First-principles data

Compound, Symmetry, Theory, Volume [Å³ per atom]
Ba3Co(CN)3, No. 176, r²SCAN, 20.6
CsCuTiSe3, Cmc21, r2SCAN+rVV10, 25.3
Si9Sb, No. 119, r2SCAN+rVV10, 21.2
La4UReRu, Cc, r²SCAN, 28.8
ScSn5, Cmcm, PBEsol, 25.3
KAu2Cd3Sb, No. 129, r2SCAN+rVV10, 23.8
HfMoSi, F-43m, PBE, 18.6
PaSc2Zr4Ir3, P4/mbm, r²SCAN, 21.6
BaHgSbH, No. 129, r2SCAN+rVV10, 24.6
Cs2KCoF6, No. 225, r2SCAN+U, 18.2
Rb2AgScCl6, No. 225, r2SCAN+rVV10, 27.1
Pb3(CN2)S2, No. 12, r2SCAN+rVV10, 20.7
manganese dichloride, No. 136, r2SCAN+rVV10, 22.0
Ba2SrHg2, No. 127, r2SCAN+rVV10, 39.4
HgZnAsO4, No. 12, r2SCAN+rVV10, 15.9
ScSe2S, Cmcm, vdW-DF3-opt2, 19.9